At the r²SCAN+rVV10 level, TlCu2AsCl6 (R-3) shows a cell volume per atom of 25.7 Å^3/atom.
According to r²SCAN, TiOF2 (P4/mmm) has a cell volume per atom of 14.0 Å^3/atom.
At the r²SCAN+rVV10 level, Cs3Ce2PaSe6 (C2/m) shows a cell volume per atom of 34.3 Å^3/atom.
At the r²SCAN level, ScV2Ru5B2 (Cmmm) shows a cell volume per atom of 12.5 Å^3/atom.
According to r²SCAN+rVV10, Tl2Hg2Se2S (P-1) has a cell volume per atom of 28.0 Å^3/atom.
According to r²SCAN, Y6In3O (Cmc2_1) has a cell volume per atom of 27.3 Å^3/atom.
At the r²SCAN+rVV10 level, Hg2B2F7 (P-1) shows a cell volume per atom of 14.7 Å^3/atom.
At the r²SCAN+rVV10 level, K4CrS4 (P42/nmc) shows a cell volume per atom of 28.3 Å^3/atom.
At the r²SCAN level, Na3MnV3S8 (R-3m) shows a cell volume per atom of 19.0 Å^3/atom.
According to r²SCAN, Y5Co2Bi (I4/mcm) has a cell volume per atom of 25.3 Å^3/atom.
According to r²SCAN, Bi2AuPuO8 (P-1) has a cell volume per atom of 14.8 Å^3/atom.
At the r²SCAN+rVV10 level, CsAg2InCl6 (R3) shows a cell volume per atom of 26.7 Å^3/atom.